Simulation summary

When the (331) surface of ScNi4Zn (F-43m) (slab: large) is calculated with RPBE, the energy of sulfur adsorption with the revised Perdew–Burke–Ernzerhof (RPBE) functional is -2.432 eV.

We ran RPBE on the (101̄0) face of hexagonal Ni₁₂P₇Sc₂ (P6̄) (slab: large) and found that its energy of sulfur adsorption with the revised Perdew–Burke–Ernzerhof (RPBE) functional is -1.80 eV.

When the (101) surface of FeCo2B (Pnma) (slab: large) is calculated with RPBE, the energy of sulfur adsorption with the revised Perdew–Burke–Ernzerhof (RPBE) functional is -2.27 eV.

When the (100) surface of CaPtSi3 (I4mm) is calculated with RPBE, the energy of sulfur adsorption with the revised Perdew–Burke–Ernzerhof (RPBE) functional is -1.67 eV.

We ran RPBE on the (0 0 1) face of tetragonal Ca₃LaPd₄ (P4/mmm) (slab: large) and found that its energy of sulfur adsorption with the revised Perdew–Burke–Ernzerhof (RPBE) functional is -3.00 eV.

We ran RPBE on the (1 1 3) face of tetragonal Au₅Pd₇ (P4̄m2) and found that its energy of sulfur adsorption with the revised Perdew–Burke–Ernzerhof (RPBE) functional is -1.35 eV.

When tetragonal LiRh₃Zn₄ (I4/mmm) is calculated with RPBE (remark: −2.32 eV and −1.22 eV on other faces), the energy of sulfur adsorption with the revised Perdew–Burke–Ernzerhof (RPBE) functional is -0.99 eV.

We ran RPBE on the (010) surface of La2NiPt (Amm2) and found that its energy of sulfur adsorption with the revised Perdew–Burke–Ernzerhof (RPBE) functional is -3.01 eV.